DFT results

BaAgLiSe2 (Cmme)
functional: r²SCAN
remark: doubtful
electron effective mass m*: 0.23 m₀